Computed values

Within ωB97X-D3(BJ), gaseous SOF (name: fluorooxosulfur) is found to have a ZPE of 0.154 eV.

Within ωB97X-D3(BJ), gaseous CH3CO⁻ (singlet, anion of: acetyl radical) is found to have a ZPE of 1.119 eV, a lowest harmonic wavenumber ν̃_min of 113 cm-1 and a highest ν$_{harm}$ of 3077 cm-1.

gaseous Zn(OEt)2 (name: diethoxozinc) was studied in ωB97X-D3(BJ), where its ZPE equals 3.823 eV.

gaseous RhMe(CO) (name: carbonyl(methyl)rhodium) was studied in ωB97X-D3(BJ), where its ZPE equals 1.191 eV, its lowest harmonic wavenumber ν̃_min equals 75 cm-1 and its highest ν$_{harm}$ equals 3147 cm-1.

Within ωB97X-D3(BJ), gaseous RuF(OH)⁻ (quartet, anion of: fluoro(hydroxo)ruthenium) is found to have a ZPE of 0.359 eV.

gaseous Te(OH)(OMe) (name: hydroxo(methoxo)tellurium) was studied in ωB97X-D3(BJ), where its ZPE equals 1.523 eV, its lowest harmonic wavenumber ν̃_min equals 98 cm-1 and its highest ν$_{harm}$ equals 3863 cm-1.

Within ωB97X-D3(BJ), gaseous CoHF⁺ (triplet, cation of: fluorohydridocobalt) is found to have a ZPE of 0.179 eV.

Within ωB97X-D3(BJ), gaseous CH2FCF3 (name: 1,1,1,2-tetrafluoroethane) is found to have a ZPE of 1.246 eV, a lowest harmonic wavenumber ν̃_min of 116 cm-1 and a highest ν$_{harm}$ of 3162 cm-1.

Within ωB97X-D3(BJ), gaseous Ti(SH)4⁺ (doublet, cation of: tetrakis(sulfanyl)titanium) is found to have a ZPE of 0.995 eV.

Within ωB97X-D3(BJ), gaseous W(CO)2(NO)⁻ (singlet, anion of: dicarbonyl(nitrosyl)tungsten) (remark: a ground state's spin is unsure) is found to have a ZPE of 0.612 eV, a lowest harmonic wavenumber ν̃_min of 42 cm-1 and a highest ν$_{harm}$ of 1935 cm-1.

gaseous B(OiPr)3 (name: triisopropoxyborane) was studied in ωB97X-D3(BJ), where its ZPE equals 8.277 eV.

gaseous In(OEt)3⁻ (doublet, anion of: triethoxoindium) was studied in ωB97X-D3(BJ), where its ZPE equals 5.665 eV.

Within ωB97X-D3(BJ), gaseous FeH2(CO)4⁻ (doublet, rearranged, anion of: tetracarbonyldihydridoiron) is found to have a ZPE of 1.339 eV.

Within ωB97X-D3(BJ), gaseous MoHCl2⁻ (quintet, anion of: dichlorohydridomolybdenum) is found to have a ZPE of 0.182 eV.

Within ωB97X-D3(BJ), gaseous SnH3(NH2) (name: amidotrihydridotin) is found to have a ZPE of 1.246 eV, a lowest harmonic wavenumber ν̃_min of 128 cm-1 and a highest ν$_{harm}$ of 3649 cm-1.

Within ωB97X-D3(BJ), gaseous P(vinyl)2⁺ (singlet, cation of: divinylphosphorus) is found to have a ZPE of 2.368 eV.

gaseous OsF5⁻ (quintet, anion of: osmium pentafluoride) was studied in ωB97X-D3(BJ), where its ZPE equals 0.267 eV, its lowest harmonic wavenumber ν̃_min equals 136 cm-1 and its highest ν$_{harm}$ equals 648 cm-1.

Within ωB97X-D3(BJ), gaseous ZrOF2⁻ (doublet, anion of: difluorooxozirconium) is found to have a ZPE of 0.157 eV.

gaseous Ru(C6H6)(cod)⁻ (doublet, anion of: (benzene)(1,5-cyclooctadiene)ruthenium) was studied in ωB97X-D3(BJ) (remark: the ion is at best metastable), where its ZPE equals 7.681 eV.

gaseous OsO (name: osmium monoxide) was studied in ωB97X-D3(BJ) (remark: a ground state's spin is unsure; lacks the spin-orbit correction), where its ZPE equals 0.066 eV and its harmonic wave number ν̃_harm equals 1059 cm-1.

Within ωB97X-D3(BJ), gaseous RuBr (name: ruthenium monobromide) is found to have a ZPE of 0.016 eV and a harmonic wave number ν̃_harm of 264 cm-1.

Within ωB97X-D3(BJ), gaseous SiI(OMe)2 (name: iododimethoxosilicon) is found to have a ZPE of 2.366 eV.

Within ωB97X-D3(BJ), gaseous PbH4⁻ (doublet, anion of: lead tetrahydride) (remark: the ion is at best metastable) is found to have a ZPE of 0.475 eV, a lowest harmonic wavenumber ν̃_min of 337 cm-1 and a highest ν$_{harm}$ of 1560 cm-1.

gaseous IrH(CO)4⁻ (doublet, anion of: tetracarbonylhydridoiridium) was studied in ωB97X-D3(BJ), where its ZPE equals 1.039 eV.